{"formula": "rhombohedral calcium nitride bromide", "sg": "R-3m, No. 166", "xc": "LDA", "computed energy gap [eV]": 2.34}
{"formula": "rhombohedral barium hexafluorostannate", "sg": "R-3m, No. 166", "xc": "PBEsol", "ΔE_f [eV per atom]": -3.09}